Computed values

DFT-r2SCAN run on a-InGaZnO (In:Ga:Zn = 2:3:1), O atom (bonded to 1 In, 1 Ga and 1 Zn; 2.71 Å from the defect) at interstitial H (charge -1; as H on metal; nearest metals In at 1.9 Å, In at 2.0 Å, Ga at 2.7 Å, In at 3.1 Å and Zn at 3.2 Å) (remark: such values missed their lab check; a learned potential made the glass; usually not the lowest form at this charge; includes a lasting rearrangement of the glass) finished: nuclear quadrupole coupling constant C_Q of ¹⁷O = 5.25 MHz, ηQ = 0.46
r2SCAN molecular dynamics run on Si(111), with one H on each top Si atom, then modified (H replaced by Br: 0.9 per nm²), recoil ejection of SiBr from the surface, kick along the outward normal to the group SiBr as a whole, which has 3 Si-Si bonds to the surface and whose Si lies 2.26 Å below the highest atom, 1.15 nm² cell at 0 K (remark: not checked against measurements; it's so stretched that it may come apart) finished: estimated asymptotic outward kinetic energy of SiBr for an initial recoil energy of 18.78 eV = 7.35 eV
r2SCAN+rVV10 run on fluorinated anatase TiO2(101), with 5.2 terminal F and 5.2 bridging F per nm², after replacing 1.7 O per nm² by 2 F each, 1.16 nm² cell (remark: a rebuilt layer, which a real surface needn't reach) finished: valence-band maximum (VBM) of the upper half-slab on the absolute vacuum scale = -9.67 eV, LUMO energy of the top half of the slab with respect to the vacuum level = -6.88 eV
r2SCAN+rVV10 run on lone Rh adatom at a square-microfaceted A step on Ag(111) (remark: the adatom is metastable, as it's lower once it enters or rearranges the surface) finished: energy change on moving from the terrace to the foot of the step = -0.995 eV